Calculated properties

| Formula | Symmetry | Case | Method | Remark | Result |
|---|---|---|---|---|---|
| zinc aluminum telluride | #111 | Ni_Al defect, 1 in 8 | PBEsol+SOC | doubtful: the moment doesn't fit the electron count, so bands are partly filled on this k-mesh | net spin magnetization integrated over the cell 2.117 μ_B; maximum local spin moment 0.941 μ_B; largest magnitude of the atomic orbital moment μ_L 0.009 μ_B |
| barium titanate | #20 | Lu_Ba defect (site 1 of 2), 1 in 6 | DFT (PBEsol) | doubtful | net spin magnetization integrated over the cell 0.113 μ_B; maximum local spin moment 0.018 μ_B |
| hexagonal magnesium boron nitride | - | Lu_Mg defect (4-fold site), 1 in 24 | AK13 | doubtful | net spin magnetization integrated over the cell 0.779 μ_B; maximum local spin moment 0.094 μ_B |
| In7N2P3As2 | #8 | Sn_As defect (site 1 of 2), 25% Sn | DFT (r2SCAN) | doubtful | net spin magnetization integrated over the cell 0.333 μ_B; maximum local spin moment 0.095 μ_B |
| strontium hafnate | #63 | Ir_Sr defect (4-fold site), 1 in 8 | DFT (r2SCAN) | - | net spin magnetization integrated over the cell 3 μ_B |
| Mo4S5Se2Te | #156 | Cl_S defect (site 3 of 5), 1 in 15 | DFT-LDA | doubtful: the moment doesn't fit the electron count, so bands are partly filled on this k-mesh | net spin magnetization integrated over the cell 0.681 μ_B; maximum local spin moment 0.183 μ_B |
| KAgCO3 | Pcca | neutral C vacancy, 24-atom cell | PBEsol+SOC | - | net spin magnetization integrated over the cell 1.999 μ_B; maximum local spin moment 0.930 μ_B; largest magnitude of the atomic orbital moment μ_L 0.006 μ_B |
| Sr2ZnS3 | #62 | P_S defect (site 2 of 3), 1 in 24 | DFT (PBEsol) | - | net spin magnetization integrated over the cell 1 μ_B; maximum local spin moment 0.355 μ_B |
| ordered CdS0.25Se0.75 | #31 | Sb_Se defect (site 1 of 2), 1 in 12 | DFT (PBEsol) | - | net spin magnetization integrated over the cell 0.925 μ_B; maximum local spin moment 0.233 μ_B |
| Cs5CuBi2 | #166 | Bi_Cu^{0} defect, 32-atom cell | hybrid DFT (HSE06) | - | net spin magnetization integrated over the cell 2 μ_B; maximum local spin moment 0.330 μ_B |
| BaMgAsH | #156 | Ge_As defect, 1 in 9 | DFT (r2SCAN) | - | net spin magnetization integrated over the cell 1 μ_B; maximum local spin moment 0.349 μ_B |
| CaGa4O7 | C2/c | C substituting for O (site 1 of 4), 1 in 14 | DFT-LDA | - | net spin magnetization integrated over the cell 2 μ_B; maximum local spin moment 0.766 μ_B |
| CdTiO3 | Pmc21 | V substituting for Ti, 1 in 8 | DFT (PBEsol) | - | net spin magnetization integrated over the cell 1 μ_B; maximum local spin moment 0.690 μ_B |
| Ca3VN3 | Cmcm | Co substituting for V, 1 in 4 | DFT (r2SCAN) | doubtful | net spin magnetization integrated over the cell 4 μ_B; maximum local spin moment 2.424 μ_B |
| NpOSe | #129 | v_Se^{0} defect, 24-atom cell | HISS | - | net spin magnetization integrated over the cell 26 μ_B; maximum local spin moment 3.310 μ_B |
| SrAgP | #194 | Ge_P defect, 1 in 8 | DFT-LDA | doubtful: the moment doesn't fit the electron count, so bands are partly filled on this k-mesh | net spin magnetization integrated over the cell 0.518 μ_B; maximum local spin moment 0.121 μ_B |
| CeTi2O6 | #162 | F_i^{0} defect, 27-atom cell | DFT (r2SCAN) | - | net spin magnetization integrated over the cell 1 μ_B; maximum local spin moment 0.461 μ_B |
| Fr2AgAuCl6 | #139 | v_Cl^{0} defect (next to 1 Ag), 30-atom cell | BEEF-vdW | doubtful | net spin magnetization integrated over the cell 0.101 μ_B; maximum local spin moment 0.038 μ_B |
| MgMnCr4Se8 | #119 | Ti_Cr defect, 1 in 8 | DFT (PBEsol) | - | net spin magnetization integrated over the cell 30 μ_B; maximum local spin moment 4.034 μ_B |
| CaAgF3 | #161 | Ag_Ca^{0} defect, 30-atom cell | DFT (r2SCAN) | - | net spin magnetization integrated over the cell 1 μ_B; maximum local spin moment 0.573 μ_B |
| trirutile Ta2VO6 | - | Sc_V defect, 1 in 4 | DFT (PBEsol) | not the ground state; doubtful: the moment doesn't fit the electron count, so bands are partly filled on this k-mesh | net spin magnetization integrated over the cell 9.069 μ_B; maximum local spin moment 1.907 μ_B |
| Na3AsSe3 | #161 | Sn_As defect, 1 in 4 | DFT (PBEsol) | doubtful | net spin magnetization integrated over the cell 0.500 μ_B; maximum local spin moment 0.107 μ_B |
| KDP-type H6AsNO4 | - | Si_As defect, 1 in 4 | DFT (PBEsol) | - | net spin magnetization integrated over the cell 1 μ_B |
| Na2MgZrSe4 | P2/m | neutral Mg interstitial, 32-atom cell | DFT (PBEsol) | doubtful | net spin magnetization integrated over the cell 0.495 μ_B; maximum local spin moment 0.100 μ_B |